With r²SCAN (Freysoldt), we obtain for a 4-coordinated vacancy neighboring one dopant atom in Al-doped polar HfO2 for Δμ(O) = −2 eV a relaxation energy of the first electron of 1.13 eV, an optical depth of the first electron of 2.96 eV, a correlation energy U of 0.278 eV and a binding energy of 0.721 eV.